r²SCAN gives an In atom (bonded to 5 O; 2.40 Å from the defect) at interstitial H (charge -1; as a hydroxyl; nearest metals Ga at 2.4 Å, In at 2.4 Å, Ga at 2.6 Å, Ga at 2.7 Å and Ga at 3.3 Å) in amorphous In-Ga-Zn oxide (In:Ga:Zn = 1:4:1) (remark: not checked against measurements; a learned potential made the glass; metals trap two of the electrons, and in HSE06 such forms are almost never as stable as charge +1; includes a lasting rearrangement of the glass; without the cell's charged background, about 0.2 eV higher per unit of positive charge; with the core hole its sign may differ) an In 1s binding energy shift without final-state effects, relative to the In average in the defect-free film of 0.32 eV and an In 1s BE shift (initial state only, same atom, defective minus pristine) of 0.63 eV.
r²SCAN gives an In atom (neighbours O at 2.00, 2.11, 2.20 and 2.23 Å; H at 1.84 Å; nearest metal Zn at 3.17 Å; 1.84 Å from the defect) at an O vacancy holding two H (charge +2; as one H on metal and a hydroxyl; the missing O was bonded to 4 In; nearest metals In at 1.9 Å, In at 2.2 Å, In at 2.3 Å, In at 2.3 Å and Zn at 3.5 Å) in amorphous In-Zn oxide (In:Zn = 1:1) (remark: not checked against measurements; a learned potential made the glass; without the cell's charged background, about 0.2 eV higher per unit of positive charge; with the core hole its sign may differ) an In 1s binding energy shift without final-state effects, relative to the In average in the defect-free film of 0.44 eV and an In 1s BE shift (initial state only, same atom, defective minus pristine) of 0.38 eV.
r²SCAN predicts that an In atom (bonded to 6 O; 3.12 Å from the defect) at interstitial H (charge +1; as a hydroxyl; nearest metals Ga at 2.5 Å, Ga at 2.5 Å, In at 2.7 Å, In at 2.7 Å and In at 3.0 Å) in non-crystalline InGaZnO₄ formed by cooling at 3 kelvin per picosecond (remark: not checked against measurements; a learned potential made the glass; without the cell's charged background, about 0.2 eV higher per unit of positive charge; with the core hole its sign may differ) has an In 1s binding energy shift without final-state effects, relative to the In average in the defect-free film of -0.27 eV and an In 1s BE shift (initial state only, same atom, defective minus pristine) of -0.01 eV.
r²SCAN gives an In atom (bonded to 6 O; 3.65 Å from the defect) at an O vacancy (charge 0; the missing O was bonded to 2 In and 1 Ga; nearest metals In at 1.6 Å, In at 1.8 Å, In at 2.7 Å, Ga at 2.8 Å and Ga at 3.4 Å) in amorphous 2:1:1 indium-gallium-zinc oxide (remark: not checked against measurements; a learned potential made the glass; with the core hole its sign may differ) an In 1s binding energy shift without final-state effects, relative to the In average in the defect-free film of -0.18 eV and an In 1s BE shift (initial state only, same atom, defective minus pristine) of -0.01 eV.
r²SCAN gives an In atom (neighbours O at 2.12, 2.13, 2.14, 2.17, 2.28 and 2.32 Å; nearest metal In at 3.05 Å; 2.68 Å from the defect) at interstitial H (charge +1; as a hydroxyl; nearest metals In at 2.6 Å, Zn at 2.7 Å, In at 2.7 Å, Ga at 2.7 Å and In at 2.8 Å) in amorphous 3:1:1 indium-gallium-zinc oxide (remark: not checked against measurements; a learned potential made the glass; without the cell's charged background, about 0.2 eV higher per unit of positive charge; with the core hole its sign may differ) an In 1s binding energy shift without final-state effects, relative to the In average in the defect-free film of 0.29 eV and an In 1s BE shift (initial state only, same atom, defective minus pristine) of 0.27 eV.
r²SCAN predicts that an In atom (bonded to 6 O; 3.50 Å from the defect) at an O vacancy holding two H (charge 0; as two H on metals; the missing O was bonded to 1 In and 3 Zn; nearest metals Zn at 1.9 Å, Zn at 1.9 Å, In at 2.1 Å, Zn at 2.2 Å and In at 3.6 Å) in amorphous In-Ga-Zn oxide (In:Ga:Zn = 5:1:6) (remark: not checked against measurements; a learned potential made the glass; with the core hole its sign may differ) has an In 1s binding energy shift without final-state effects, relative to the In average in the defect-free film of 0.14 eV and an In 1s BE shift (initial state only, same atom, defective minus pristine) of 0.02 eV.
r²SCAN predicts that an In atom (bonded to 6 O; to 5 O without the defect; 2.65 Å from the defect) at interstitial H (charge -1; as a hydroxyl; nearest metals Zn at 2.6 Å, In at 2.7 Å, In at 2.8 Å, Zn at 2.9 Å and In at 3.1 Å) in amorphous In-Zn mixed oxide with a molar In-to-Zn ratio of 2:1 (remark: not checked against measurements; a learned potential made the glass; it may ionize in a larger cell; metals trap two of the electrons, and in HSE06 such forms are almost never as stable as charge +1; without the cell's charged background, about 0.2 eV higher per unit of positive charge; with the core hole its sign may differ) has an In 1s binding energy shift without final-state effects, relative to the In average in the defect-free film of 0.05 eV and an In 1s BE shift (initial state only, same atom, defective minus pristine) of 0.16 eV.
r²SCAN predicts that an In atom (bonded to 5 O; to 6 O without the defect; 3.02 Å from the defect) at an O vacancy (charge 0; the missing O was bonded to 2 In, 1 Ga and 1 Zn; nearest metals Ga at 1.7 Å, Zn at 1.7 Å, In at 2.5 Å, In at 3.0 Å and Ga at 3.5 Å) in amorphous 5:1:3 indium-gallium-zinc oxide (remark: not checked against measurements; a learned potential made the glass; with the core hole its sign may differ) has an In 1s binding energy shift without final-state effects, relative to the In average in the defect-free film of 0.25 eV and an In 1s BE shift (initial state only, same atom, defective minus pristine) of -0.19 eV.
r²SCAN gives an In atom (bonded to 5 O; 3.90 Å from the defect) at an O vacancy holding two H (charge +2; as one H on metal and a hydroxyl; the missing O was bonded to 4 In; nearest metals In at 2.0 Å, In at 2.3 Å, In at 2.4 Å, In at 3.0 Å and In at 3.7 Å) in amorphous In₂O₃ (remark: not checked against measurements; a learned potential made the glass; without the cell's charged background, about 0.2 eV higher per unit of positive charge; with the core hole its sign may differ) an In 1s binding energy shift without final-state effects, relative to the In average in the defect-free film of 0.13 eV and an In 1s BE shift (initial state only, same atom, defective minus pristine) of 0.05 eV.
r²SCAN gives an In atom (bonded to 4 O; 3.48 Å from the defect) at interstitial H (charge +1; as a hydroxyl; nearest metals Ga at 2.5 Å, In at 2.5 Å, In at 2.5 Å, Zn at 2.7 Å and In at 3.3 Å) in amorphous 4:1:1 indium-gallium-zinc oxide (remark: not checked against measurements; a learned potential made the glass; without the cell's charged background, about 0.2 eV higher per unit of positive charge; with the core hole its sign may differ) an In 1s binding energy shift without final-state effects, relative to the In average in the defect-free film of -0.10 eV and an In 1s BE shift (initial state only, same atom, defective minus pristine) of 0.16 eV.
r²SCAN predicts that an In atom (with a share of the trapped electrons; neighbours O at 2.12, 2.31, 2.34, 2.37 and 2.48 Å; nearest metal In at 2.98 Å; 1.89 Å from the defect) at an O vacancy (charge 0; the missing O was bonded to 3 In; nearest metals In at 1.7 Å, In at 1.9 Å, In at 2.6 Å, Ga at 3.4 Å and Ga at 3.5 Å) in amorphous In-Ga mixed oxide with a molar In-to-Ga ratio of 1:1 (remark: not checked against measurements; a learned potential made the glass; with the core hole its sign may differ) has an In 1s binding energy shift without final-state effects, relative to the In average in the defect-free film of 0.48 eV and an In 1s BE shift (initial state only, same atom, defective minus pristine) of 0.37 eV.
r²SCAN predicts that an In atom (with a share of the trapped electrons; neighbours O at 2.14, 2.15 and 2.24 Å; nearest metal Zn at 2.52 Å; 1.83 Å from the defect) at an O vacancy holding one H (charge -1; as H on metal; the missing O was bonded to 1 In, 1 Ga and 1 Zn; nearest metals Zn at 1.8 Å, In at 1.8 Å, In at 2.8 Å, In at 2.9 Å and Ga at 3.1 Å) in amorphous In-Ga-Zn oxide (In:Ga:Zn = 4:2:3) (remark: not checked against measurements; a learned potential made the glass; metals trap two of the electrons, and in HSE06 such forms are almost never as stable as charge +1; without the cell's charged background, about 0.2 eV higher per unit of positive charge; with the core hole its sign may differ) has an In 1s binding energy shift without final-state effects, relative to the In average in the defect-free film of -0.05 eV and an In 1s BE shift (initial state only, same atom, defective minus pristine) of 0.19 eV.
r²SCAN predicts that an In atom (bonded to 5 O; 3.38 Å from the defect) at an O vacancy holding one H (charge -1; as H on metal; the missing O was bonded to 4 In; nearest metals In at 1.9 Å, In at 2.0 Å, In at 2.3 Å, In at 2.3 Å and Ga at 3.5 Å) in amorphous In-Ga-Zn oxide (In:Ga:Zn = 3:1:2) (remark: not checked against measurements; a learned potential made the glass; metals trap two of the electrons, and in HSE06 such forms are almost never as stable as charge +1; without the cell's charged background, about 0.2 eV higher per unit of positive charge; with the core hole its sign may differ) has an In 1s binding energy shift without final-state effects, relative to the In average in the defect-free film of 0.08 eV and an In 1s BE shift (initial state only, same atom, defective minus pristine) of -0.12 eV.
r²SCAN predicts that an In atom (bonded to 5 O; to 7 O without the defect; 3.68 Å from the defect) at interstitial H (charge -1; as H on metal; nearest metals Ga at 1.5 Å, In at 2.3 Å, In at 2.5 Å, In at 3.3 Å and Ga at 3.4 Å) in amorphous In-Ga oxide (In:Ga = 3:1) (remark: not checked against measurements; a learned potential made the glass; usually not the lowest form at this charge; includes a lasting rearrangement of the glass; without the cell's charged background, about 0.2 eV higher per unit of positive charge; with the core hole its sign may differ) has an In 1s binding energy shift without final-state effects, relative to the In average in the defect-free film of -0.16 eV and an In 1s BE shift (initial state only, same atom, defective minus pristine) of 0.08 eV.
r²SCAN gives an In atom (bonded to 6 O; to 5 O without the defect; 2.51 Å from the defect) at interstitial H (charge +1; as a hydroxyl; nearest metals In at 2.5 Å, In at 2.6 Å, In at 2.8 Å, In at 2.9 Å and In at 2.9 Å) in amorphous In-Ga-Zn oxide (In:Ga:Zn = 10:1:1) (remark: not checked against measurements; a learned potential made the glass; the structure isn't a minimum in HSE06; includes a lasting rearrangement of the glass; without the cell's charged background, about 0.2 eV higher per unit of positive charge; with the core hole its sign may differ) an In 1s binding energy shift without final-state effects, relative to the In average in the defect-free film of 0.13 eV and an In 1s BE shift (initial state only, same atom, defective minus pristine) of 0.15 eV.
r²SCAN gives an In atom (bonded to 4 O; to 5 O without the defect; 2.45 Å from the defect) at an O vacancy (charge +2; the missing O was bonded to 4 In; nearest metals In at 2.2 Å, In at 2.5 Å, In at 2.6 Å, In at 2.6 Å and Zn at 2.9 Å) in amorphous In-Zn oxide (In:Zn = 1:3) (remark: not checked against measurements; a learned potential made the glass; without the cell's charged background, about 0.2 eV higher per unit of positive charge; with the core hole its sign may differ) an In 1s binding energy shift without final-state effects, relative to the In average in the defect-free film of 0.63 eV and an In 1s BE shift (initial state only, same atom, defective minus pristine) of 0.41 eV.